r2SCAN+rVV10 run on K2PtCl6(111)/Cs2TeBr6(111) junction finished: interface separation energy = 0.232 J m⁻², shortest interfacial contact distance = 3.30 Å, interface dipole barrier = -0.00208 eV
r2SCAN+rVV10 run on La2Si2O7(001)/Rb2Te(111) junction finished: interface separation energy = 0.854 J m⁻², shortest interfacial contact distance = 2.68 Å, interface dipole barrier = 1.17 eV
r2SCAN+rVV10 run on Pd(110)/ZnSnP2(110) junction (remark: this method failed a lab check: work of separation) finished: interface separation energy = 3.48 J m⁻²
r2SCAN+rVV10 run on Lu2O3(110)/cubic ZnS(110) junction finished: interface separation energy = 1.50 J m⁻², shortest interfacial contact distance = 1.94 Å, interface dipole barrier = -2.36 eV
r2SCAN+rVV10 run on cubic BN(110)/RbH(100) junction finished: interface separation energy = 0.236 J m⁻², shortest interfacial contact distance = 3.29 Å, interface dipole barrier = 0.518 eV
r2SCAN+rVV10 run on I4/mmm Pt2Si(101) on P-3m1 CaMg2Sb2(0001) (remark: this method failed a lab check: work of separation) finished: interface separation energy = 1.60 J m⁻²
r2SCAN+rVV10 run on TaAs(101)/Li2CeN2(10-11) junction (remark: this method failed a lab check: work of separation) finished: interface separation energy = 2.08 J m⁻²
r2SCAN+rVV10 run on P6/mmm YCo5(10-10) on P63/mmc Ru(10-11) finished: interface separation energy = 4.80 J m⁻², shortest interfacial contact distance = 2.25 Å, contact potential difference = -0.158 eV
r2SCAN+rVV10 run on MoC(11-20)/Cu(111) junction, lattice match 3 finished: interface separation energy = 3.29 J m⁻², shortest interfacial contact distance = 1.97 Å, contact potential difference = -0.710 eV
r2SCAN+rVV10 run on LiTl(111)/Ru(0001) junction, lattice match 3 finished: interface separation energy = 2.48 J m⁻², shortest interfacial contact distance = 2.61 Å, contact potential difference = -1.94 eV
r2SCAN+rVV10 run on Sr2GeSe4(010)/cubic CdS(110) junction finished: interface separation energy = 0.785 J m⁻², shortest interfacial contact distance = 2.68 Å, interface dipole barrier = -1.14 eV
r2SCAN+rVV10 run on HoTe(100)/α-W(100) junction, lattice match 4 finished: interface separation energy = 2.21 J m⁻², shortest interfacial contact distance = 2.69 Å, contact potential difference = -1.04 eV
r2SCAN+rVV10 run on P42/nmc ZrO2(100) on R-3m B6O(01-12) finished: interface separation energy = 2.84 J m⁻², shortest interfacial contact distance = 1.44 Å, interface dipole barrier = -2.17 eV
r2SCAN+rVV10 run on MgGeN2(010)/WSe2(0001) junction finished: interface separation energy = 0.355 J m⁻², shortest interfacial contact distance = 3.06 Å, interface dipole barrier = 0.133 eV
r2SCAN+rVV10 run on HfIr3(100)/HfN(100) junction finished: interface separation energy = 4.31 J m⁻², shortest interfacial contact distance = 2.23 Å, contact potential difference = 2.99 eV
r2SCAN+rVV10 run on MgAu(100)/MgO(100) junction (remark: this method failed a lab check: work of separation) finished: interface separation energy = 0.683 J m⁻²
r2SCAN+rVV10 run on KLuS2(10-14)/CuBr(110) junction finished: interface separation energy = 0.590 J m⁻², shortest interfacial contact distance = 2.16 Å, interface dipole barrier = -1.17 eV
r2SCAN+rVV10 run on Im-3m Li(100) on Cmcm HfGe2(010), fit 2 finished: interface separation energy = 2.41 J m⁻², shortest interfacial contact distance = 2.62 Å, contact potential difference = -2.15 eV
r2SCAN+rVV10 run on Fm-3m Ag(111) on Pnma ThS2(001), fit 2 (remark: this method failed a lab check: work of separation) finished: interface separation energy = 0.962 J m⁻²
r2SCAN+rVV10 run on AcH2(111)/hexagonal CdSe(10-10) junction (remark: this method failed a lab check: work of separation) finished: interface separation energy = 1.31 J m⁻²
r2SCAN+rVV10 run on Mo3Ga(100)/TaC(100) junction finished: interface separation energy = 2.94 J m⁻², shortest interfacial contact distance = 2.03 Å, contact potential difference = 0.348 eV
r2SCAN+rVV10 run on YGe3(010)/TiRu(100) junction finished: interface separation energy = 4.50 J m⁻², shortest interfacial contact distance = 2.40 Å, contact potential difference = 1.04 eV
r2SCAN+rVV10 run on Pm-3m RuAl(110) on F-43m AlAs(110) (remark: this method failed a lab check: work of separation) finished: interface separation energy = 2.32 J m⁻²
r2SCAN+rVV10 run on ZnTe(110)/SrBi2O4(100) junction finished: interface separation energy = 0.306 J m⁻², shortest interfacial contact distance = 2.05 Å, interface dipole barrier = 2.06 eV